Compound, Space group, lab value, Method, Calculated E_g^dir [eV], Crystal density [g/cm³]
WCl4, C2/m, density 4.624 g/cm³ (298 K), HSEsol, 1.34, 4.30